When TaNb₄ (C2/m) is calculated with DFT (PBEsol), the volume is 17.5 Å³/atom.